Simulation summary

| compound | space group | case | method | remark | theoretical lowest direct bandgap [eV] | measured |
|---|---|---|---|---|---|---|
| PbZn₅SeTe₅ | P3m1 | - | HSE06@PBE | doubtful: the step to a band edge, which was taken from another method's bands, may not hold here | 0.877 | - |
| TiSO₅ | Pnma | [100]–[001] shear strain: +1.5% | HSE | - | 3.627 | - |
| MgCd₂ZnS₄ | R3m | - | HSE | - | 2.679 | - |
| RbKCl2 | P4/mmm | -1.6% uniaxial strain along [001] | r²SCAN | - | 5.544 | - |
| Cd4SeTe3 | P3m1 | +1% biaxial strain in the (0001) plane | GLLB-SC | - | 0.925 | - |
| GeSiN₂O | P2₁ | under biaxial strain of +2% in the (100) plane | GW (G0W0@PBE) | - | 5.401 | - |
| CaF₂ | Fm3̄m | [110] axis strained uniaxially by +0.75% | r²SCAN | - | 8.207 | unstrained CaF2 (fluorite, Fm-3m): smallest direct gap 11.7 eV (single crystal, Γ15-Γ1 interband transition, above exciton peak, reflection spectra) |
| InAlN2 | P3m1 | +2% biaxial strain in the (0001) plane | HSEsol | - | 1.924 | Al0.5In0.5N (alloy, wurtzite, P63mc): optical gap 2.56 eV (film, sputtered on sapphire, degenerate n-type 10^20-10^21 cm-3, Burstein-Moss shifted) |